DFT results

hybrid DFT (HSE06) run on C on Si's site with added H near the interface of SiO2 on the polar faces of 4H-SiC, 0.8 Å into the 4H-SiC from interface 1, the Si face, (0001), of 4H-SiC against SiO2 (remark: one site in one model; the passivant doesn't stay bonded at the defect; not checked against measurements) finished: binding energy (positive if bound) relative to interstitial H 7.0 Å into the 4H-SiC (Fermi level at mid-gap of 4H-SiC) = 2.37 eV